AuAsTe (space group C2/m) by WC → density of states within about 0.2 eV of the Fermi energy 0.308 states/eV per atom
GaAl5As4Sb2 (space group P2, no. 3), Sn atom occupying an Al lattice site (site 1 of 3), 1 of 10 replaced by r2SCAN+SOC (remark: doubtful: it includes the strain energy of another functional's geometry) → energy of substitution 1.63 eV
Fe4PdNi7 (space group Cmmm, no. 65) by PBEsol+DMFT → calculated E_g 0.00 eV
(010) Ra2PdO3 surface (space group Immm, no. 71), film thickness 8.2 Å by HSE06 (remark: doubtful: this k-mesh is coarse for a metal) → E_vac − E_CBM 1.93 eV
Hf4Co7Ge6 (space group Im-3m), Zr substituting for Hf, 1 in 8 by vdW-DF-cx (remark: doubtful: it includes the strain energy of another functional's geometry) → energy of substitution -0.11 eV
(110) CaAg2TeSe4 surface (space group Imma, no. 74), film thickness 5.7 Å by r2SCAN → average distance from each atom to its closest neighbor 2.634 angstrom, z_max − z_min of the slab's atomic positions 3.931 angstrom, shortest interatomic distance 2.524 angstrom
Ti8Ta2Al4C5Cl (space group Pm, no. 6), near configuration by r2SCAN (remark: doubtful) → pair interaction energy (negative = attractive) 0.135 eV
Sn6Si5C (space group Cm, no. 8) by r2SCAN → enthalpy of formation 0.32 eV atom⁻¹